Simulation summary

C$_{14}$H$_{24}$Sn$_{2}$ in C2/m by DFT-LDA (remark: doubtful: it includes the strain energy of another functional's geometry) -> E$_{f}$ 0.02 eV per atom
Sr$_{2}$IrNi in R3m by r2SCAN meta-GGA -> average volume per atom 30.8 Å3/atom
Ti$_{3}$Si$_{5}$C$_{8}$ in P3m1, on the lattice of Zr3Si5C8 by HSE06 hybrid DFT -> computed direct gap E$_{g}$,dir 1.922 eV
Ba4AsI5 in Immm by SOGGA -> G$_{VRH}$ 9.42 GPa, polycrystalline Young's modulus (Hill) 23.95 GPa, polycrystalline Poisson's ratio ν (Hill average) 0.271, polycrystalline P-wave velocity 2.514 km s⁻¹, isotropic aggregate V$_{S}$ 1.410 km s⁻¹